Compound  Space group  Functional  Remark  E_f [eV/atom]
Lu2Si3O9  No. 193  PBE  doubtful: it includes the strain energy of another functional's geometry  -2.96